compound & case & method & remark & E$_{FS}$ − E(DB⁰) − E(H$_2$O, gas) [eV] \\
\hline
Si$_{0.5}$Ge$_{0.5}$(001)/SiO$_2$ interface with Si$_{0.5}$Ge$_{0.5}$ pseudomorphically strained to Si & Si dangling bond (backed by two Si and one Ge, a model of the Pb1 centre) near the interface, 1.0 Å into the Si0.5Ge0.5 from interface 1, total charge 0, reaction: Si• + H2O → Si-OH + H & RPBE & one path at one site in one model; the released atom ends up bonded, not free; an end point may not be fully relaxed; the products have a lower arrangement; the end differs between HSE06 and r2SCAN; not checked against measurements & 1.08 \\